DFT results

- Ti$_3$FeCo$_2$ in P4/mmm, #123: PBEsol+DMFT maximum PM-phase persistent d-shell moment 0.461 μ_B, largest instantaneous d-shell moment m$_{inst}$ 1.714 μ_B, quasiparticle mass enhancement 1.633
- CaMgGe in P4/nmm, #129, $\mathrm{Sb_{Ge}}$ center, 1 in 8: r²SCAN (remark: doubtful: the moment doesn't fit the electron count, so bands are partly filled on this k-mesh) cell spin magnetic moment 0.796 μ_B, maximum spin magnetic moment on a single atom 0.039 μ_B
- CdI2-type hafnium diselenide, isolated sheet, 1 layer: PET-MAD-S 1.6+D3(BJ) (machine-learned potential) formation energy -1.46 eV per atom
- Sn$_5$Ge$_5$Si$_2$ in Pm, #6: r²SCAN cell parameter a 7.376 Å, unit cell dimension b 4.255 Å, c-axis lattice parameter 10.41 Å
- Mg2ZrRh in C2/m, neutral Rh-on-Mg antisite (12-fold site), 32-atom cell, from the pure elements: PET-OMAD-S (machine-learned potential) ΔE$_f$ -0.57 eV
- NiCu(100) in Pnma, #62, 3.5 Å film: PBEsol average DOS within approximately ±0.2 eV of the Fermi level 1.216 states/eV per atom, spin polarization around the Fermi energy -62.47 %, maximum spin magnetic moment on a single atom 0.645 μ_B
- LaIrAl$_3$(100) in I4mm, #107, 6.4 Å film: MGGAC average DOS within approximately ±0.2 eV of the Fermi level 0.650 states/eV per atom
- Zr$_2$S$_3$Se in C2/m, #12: PET-OMat-S+D3(BJ) (machine-learned potential) mean atomic volume 23.0 A^3/atom
- HfFeB$_4$ in Cmmm, #65, $\mathrm{Ga_{B}}$ center (site 2 of 3), 1 in 16: PBEsol average DOS within approximately ±0.4 eV of the Fermi level 0.377 states/eV per atom
- Ti$_2$SbTe$_2$ in R$\bar{3}$m, #166, isolated sheet, 3 layers: rVV10 work function φ 4.90 eV
- YPdAs in P4/nmm, neutral He interstitial, 24-atom cell, from the pure elements: r²SCAN ΔE$_f$ 1.70 eV
- SrPd$_2$InSi(100) in P4/nmm, #129, 6.5 Å film: HISS calculated band gap E$_g$ 0.00 eV
- BaCuSbSe3 in P21/m, (010) surface, 4.1 Å film: HSE06 surface energy γ 0.27 J m-2
- Cs$_2$ThCl$_6$(111) in Fm$\bar{3}$m, #225, 12.3 Å film: r²SCAN ionisation energy 7.41 eV
- AuAg12Sn6 in R-3: HSE06 average DOS within approximately ±0.4 eV of the Fermi level 0.255 states/eV per atom
- RuCo$_2$PtAl$_4$(11$\bar{2}$0) in R$\bar{3}$m, #166, 8.3 Å film: PBEsol surface energy γ 2.14 J m-2